Calculated properties

When the (010) surface plane of CuIn3 in No. 11 (t_film = 15.8 Å) is calculated with BEEF-vdW, the work function is 4.23 eV.
When a neutral Ca-site vacancy in Ca2ZrPd9 in No. 123 (24-site supercell) is calculated with r2SCAN+SOC, the density of states within about 0.4 eV of the Fermi level is 0.717 states/eV per atom.
When As substituting for S in HgTl4S2 in P-1 (1 in 10) is calculated with r2SCAN, the substitution energy is 1.94 eV.
When neutral Si on the Cu site (site 4 of 4) in Cu6InSi in No. 25 (32-site supercell) is calculated with GAM, the density of states within about 0.4 eV of the Fermi level is 0.255 states/eV per atom.
We ran PBEsol on Zr2Nb in No. 129 and found that its density of states within about 0.2 eV of the Fermi level is 1.456 states/eV per atom.
When Ta3Ti3WCo5 in No. 44 is calculated with PBEsol, the density of states within about 0.4 eV of the Fermi level is 1.089 states/eV per atom, the spin polarisation near the Fermi level is 9.59 %, the largest spin moment on one atom is 0.839 μB and the energy of mixing from Ti6WCo5 and Ta6WCo5 in the Immm structure is 1.325 meV/atom.
We ran r2SCAN on ZrCu2In in No. 225 and found that its theoretical band gap is 0.00 eV.
When Al2Se5 in No. 12 is calculated with HSE06+D3(BJ), the theoretical widest gap near the Fermi level is 2.052 eV and the theoretical gap between filled and empty levels is 2.052 eV.
When neutral Mn on the Ir site in BaMnIrAs2 in No. 119 (25-site supercell) is calculated with PBEsol+DMFT (remark: not the ground state), the largest lasting moment of a d shell in the paramagnet is 3.372 μB and the largest instantaneous moment of a d shell is 3.570 μB.
We ran r2SCAN on La4SnPbO10 in No. 10 and found that its transverse speed of sound in a polycrystal is 2.902 km/s and its elastic Debye temperature is 402.0 K.
We ran HSE06 on the (001) surface plane of Ir2Rh in No. 141 (t_film = 17.2 Å) (remark: doubtful: it includes the strain energy of another functional's geometry) and found that its surface energy is 3.01 J/m².
When the (110) surface plane of Sr2PdCuAs4 in No. 38 (t_film = 7.9 Å) is calculated with HSE06, the density of states within about 0.2 eV of the Fermi level is 0.342 states/eV per atom.
When the (100) surface plane of Mg2Rh2Si in No. 127 (t_film = 12.1 Å) is calculated with r2SCAN, the density of states within about 0.2 eV of the Fermi level is 0.534 states/eV per atom.
When neutral P on the N site in Al8NP7 in No. 115 (64-atom host supercell, chemical potentials taken from the elemental phases) is calculated with r2SCAN, the formation energy is 0.53 eV.
When Br replacing O (site 2 of 2) in Sc3AlO6 in No. 148 (1/24 substitution) is calculated with HSE06, the theoretical widest gap near the Fermi level is 4.515 eV, the theoretical gap between filled and empty levels is 1.221 eV, the net spin moment of the cell is 1 μB and the largest spin moment on one atom is 0.231 μB.
We ran mBEEF on Au substituting for Ag in MgLaAg2 in P63/mmc (1 in 16) and found that its density of states within about 0.4 eV of the Fermi level is 0.696 states/eV per atom.
When LaYPt2 in Amm2 is calculated with MS-B86bl, the density of states within about 0.2 eV of the Fermi level is 0.661 states/eV per atom and the mean Fermi velocity is 4.831 10⁵ m/s.
We ran PBEsol on the (100) surface plane of Ba3Al2Sn2 in No. 71 (t_film = 6.9 Å) and found that its density of states within about 0.2 eV of the Fermi level is 0.707 states/eV per atom.
We ran r2SCAN+D3(BJ) on Ga2SeS in Cm and found that its bulk modulus is 33 GPa.
In the lab, Cu0.6Au0.4 (alloy) shows a mean surface energy of 0.93 J/m² (1123 K). We ran PBEsol on the (001) surface of Au2Cu3 in Immm (14.6 Å film) and found that its surface energy is 1.20 J/m².
We ran HISS on the (001) surface of BaAg4As2 in P42/mnm (8.6 Å film) and found that its work function is 4.30 eV.
When a neutral interstitial H atom in Ca2Ni4AlSi3 in No. 115 (30-site supercell) is calculated with HSE06, the density of states within about 0.4 eV of the Fermi level is 0.424 states/eV per atom.
When Zn3HgV4O14 in No. 5 is calculated with r2SCAN, the volume is 12.8 Å³ per atom.
We ran r2SCAN on neutral Nb on the Pt site (site 2 of 4) in Zr2NbPt9 in No. 123 (24-site supercell) and found that its mean outward shift of the defect site's first shell of neighbours is 0.007 Å and its largest shift of a host atom is 0.068 Å.
When a neutral interstitial H atom in WCr4 in No. 87 (25-atom supercell, W-rich conditions) is calculated with PBEsol, the formation energy is 0.32 eV.
We ran MS-B86bl on the (110) surface of BaPt2As in I-42d (5.5 Å film) and found that its density of states within about 0.2 eV of the Fermi level is 0.368 states/eV per atom.
We ran PBEsol on a neutral Ir interstitial in Ba2Ir3AgSn4 in P-4m2 (30-atom cell, from the pure elements) and found that its formation energy is 1.25 eV.
We ran r2SCAN+rVV10 on a neutral Fe-site vacancy (next to 6 Fe and 2 Ti) in TiFe7 in No. 229 (32-site supercell) (remark: doubtful) and found that its density of states within about 0.4 eV of the Fermi level is 0.705 states/eV per atom, its spin polarisation near the Fermi level is -50.48 %, its net spin moment of the cell is 61.03 μB and its largest spin moment on one atom is 2.784 μB.
When a neutral Pd-site vacancy (site 2 of 2) in Pd2F5 in No. 2 (28-atom supercell, F-rich conditions) is calculated with r2SCAN, the formation energy is -3.48 eV.
When MgCuAgI4 in I-4 is calculated with PBEsol, the electron effective mass is 0.22 electron masses.
When In5AlAs2Sb4 in No. 1 is calculated with HSE06, the theoretical gap between filled and empty levels is 0.175 eV.
When a neutral Si-on-Mn antisite (site 2 of 2) in Na2MnSiSe4 in P-4 (32-atom cell) is calculated with PBEsol+DMFT, the largest lasting moment of a d shell in the paramagnet is 4.796 μB and the largest instantaneous moment of a d shell is 4.818 μB.